Simulation summary

GGA-PBE gives Cs2Li2TiTe4 (P4_2/mcm) a magnetic moment of 0.0 μB per atom.
r²SCAN gives CdZnNCl (Pnma) an atomic volume of 20 Å³ per atom.
r2SCAN+U predicts that molybdenum trifluoride (R-3) has a mass density of 4.23 g/cm³ and a formation energy ΔE_cp relative to the most competing phases of 112 meV per atom. Experiment gives MoF3 (hexagonal, R-3c) a density of 4.64 g/cm³ (298 K).
r2SCAN+U, with Eu²⁺ and U = 5 eV predicts that EuBeF4 (I4_1/a) has a lowest-lying empty 4f level position calculated with r2SCAN + Hubbard U of 15.4 eV and an uppermost filled 4f level position calculated with r2SCAN + Hubbard U of 4.5 eV.
r²SCAN predicts that RbAgC2 (P4/mmm) has a magnetic moment of 0.0 μB per atom.
r2SCAN+U fit to orders predicts that MnTcO3 (R32) (transition: Néel) has a mean-field Néel temperature T_N from energy mapping of 678 K.
HSE06+D3 predicts that Ta2BSe2 (P-3m1) has a magnetic moment of 0.0 μB per atom.
r²SCAN predicts that ZnAl3ZrN5 (P3m1) has a magnetic moment of 0.0 μB per atom.